Computed values

We ran r²SCAN on AcCuTeO6 [P312, No. 149] and found that its calculated VBM–CBM gap is 1.11 eV.
Experiment gives unstrained AgAlO2 (β, cristobalite type) a band gap of 2.83 eV. We ran r²SCAN on AgAlO2 [P63/mmc] (+2.25% uniaxial strain along [1-100]) and found that its calculated VBM–CBM gap is 1.89 eV.